Al_W in a-Ru46W28N26, mean of the per-site values; PBEsol on r2SCAN geometries (remark: not checked against measurements; a learned potential made the glass; some hops end in hardly any well; only 1 site gave a value; sites were chosen for an easy hop of the host's atom); ΔE‡ for the hop into a neighboring W vacancy: 0.34 eV; vacancy-hop activation energy relative to W self-diffusion (migration barrier difference minus binding energy): -1.02 eV
Cu_W in a-W2N, mean of the per-site values; r2SCAN (remark: not checked against measurements; a learned potential made the glass; only 2 sites gave a value; sites were chosen for an easy hop of the host's atom); ΔE‡ for the hop into a neighboring W vacancy: 0.37 eV; vacancy-hop activation energy relative to W self-diffusion (migration barrier difference minus binding energy): -0.87 eV